DFT results

Q: What does PBEsol give for AuSn4InSb4 (space group P2) (-0.5% uniaxial strain along [001])?
A: The longest distance from Sb to its first shell of neighbours is 3.603 Å.

Task: estimate the HSE06 result for Ga₂Al₃AsSb₄ (space group #8) (uniaxial strain ε = -1% along [010]).
Answer: longest distance from Sb to its first shell of neighbours 2.676 Å and mean transverse strain 0.235 %

Task: estimate the r2SCAN result for Al₅NAs₂Sb₂ (space group #8) (external pressure of 0.5 GPa).
Answer: longest distance from Sb to its first shell of neighbours 2.653 Å and change in volume -0.853 %

Task: estimate the r2SCAN+rVV10 result for Pb3Sb2O8 (space group C2/m) (+3% biaxial strain in the (001) plane).
Answer: longest distance from Sb to its first shell of neighbours 1.956 Å and strain normal to the (001) plane -3.437 %